Compound	System	Method	Remark	Result
amorphous HfAl2O5	reaction Al-O + H2 → Al-H + H-O of one molecule with one Al-O bond, at one 1.79 Å bond picked as typical, with the attacked Al bonded to 4 O, and the leaving O to 1 Al and 2 Hf at angles of 120° and 128° to the bond	r²SCAN+rVV10	a learned potential made the glass	zero-point energy correction to the pre-reaction complex energy (relative to the free gas and the empty glass) 0.17 eV
HfSiO4 in non-crystalline form	reaction Si-O + NH3 → Si-NH2 + H-O of one molecule with one Si-O bond, at one 1.62 Å bond picked as typical, with the attacked Si bonded to 4 O, and the leaving O to 2 Si at an angle of 138° to the bond	r²SCAN+rVV10	a learned potential made the glass; other bonds change too	zero-point energy correction to the pre-reaction complex energy (relative to the free gas and the empty glass) 0.18 eV; ΔE_ZPE at the TS (vs. free gas + empty glass) -0.01 eV; change in zero-point energy on reaction (from the free molecule and the empty glass) 0.14 eV
GeSe in non-crystalline form	reaction Ge-Se + CH3OH → Ge-OCH3 + H-Se of one molecule with one Ge-Se bond, at one 2.42 Å bond picked as typical, with the attacked Ge bonded to 3 Se and 1 Ge, and the leaving Se to 2 Ge at an angle of 93° to the bond	r²SCAN+rVV10	a learned potential made the glass	zero-point energy correction to the pre-reaction complex energy (relative to the free gas and the empty glass) 0.06 eV
silicon-rich a-SiN:H ([H] = 13 at.%, cell composition Si52N56H16)	reaction Si-H + H2 → Si-H + H2 of one molecule with one Si-H bond, at one 1.49 Å bond picked as typical, with the attacked Si bonded to 1 H, 1 N and 2 Si, and the leaving H to 1 Si	r²SCAN+rVV10	the glass is a bond-switching model	zero-point energy correction to the pre-reaction complex energy (relative to the free gas and the empty glass) 0.15 eV